Calculated properties

Crystal & Method & Remark & Result \\
\hline
WC (10-10) [P-6m2] on top of KYS$_{2}$ (0001) [R-3m] & r²SCAN+rVV10 with HSE06 band edges & this method failed a lab check: a barrier's change between two metals on one substrate & Schottky barrier Φ$_{n}$ 2.96 eV; Schottky barrier Φ$_{p}$ 0.297 eV \\
Os (0001)/Al$_{2}$O$_{3}$ (100) (β-gallia structure) & r²SCAN+rVV10 with HSE06 band edges & - & Schottky barrier Φ$_{n}$ 2.52 eV \\
RuAl (100) [Pm-3m] on top of Cu$_{2}$HgGeS$_{4}$ (110) [I-42m] & r²SCAN+rVV10 with HSE06 band edges & this method failed a lab check: a barrier's change between two metals on one substrate & Schottky barrier Φ$_{n}$ 0.321 eV; Schottky barrier Φ$_{p}$ 0.762 eV \\
C (0001) [P6$_{3}$/mmc] on top of Ca$_{2}$SnO$_{4}$ (010) [Pbam] & r²SCAN+rVV10 with HSE06 band edges & this method failed a lab check: a barrier's change between two metals on one substrate & Schottky barrier Φ$_{n}$ 2.76 eV; Schottky barrier Φ$_{p}$ 1.72 eV \\